Computed values

SrCu4Sn2 in I4/mcm, tetragonal, (101)-oriented surface, 11.2 Å film by HSE06 (remark: doubtful: it includes the strain energy of another functional's geometry) -> surface energy per unit area 0.94 J/m²
Pt3Ni in R-3m, rhombohedral, (11-20)-oriented surface, 4.1 Å film by MEAM (force field) -> surface energy per unit area 2.00 J/m²
Hg3ZnSe2Te2 in R3m, (11-20) surface, 11.0 Å film by HISS (remark: doubtful: it includes the strain energy of another functional's geometry) -> surface energy per unit area 0.12 J/m²
SrIn5 in P6/mmm, hexagonal, (10-10)-oriented surface, 4.5 Å film by r2SCAN+rVV10 -> surface energy per unit area 0.71 J/m²
Ru3PtGeSi3 in P4mm, tetragonal, (110)-oriented surface, 4.2 Å film by r2SCAN+SOC (remark: doubtful: it includes the strain energy of another functional's geometry) -> surface energy per unit area 1.20 J/m²
ordered Hg0.5Zn0.5S0.5Se0.5 in Pm, monoclinic, (010)-oriented surface, 18.1 Å film by PET-MAD-S 1.6 (machine-learned potential) -> surface energy per unit area 0.25 J/m²
BeZnS2 in Pmc21, (010) surface, 6.3 Å film by r2SCAN -> surface energy per unit area 0.58 J/m²
Sr2Ag2PBi in P3m1, trigonal, (11-20)-oriented surface, 4.6 Å film by HSE06 (remark: doubtful: it includes the strain energy of another functional's geometry) -> surface energy per unit area 0.54 J/m²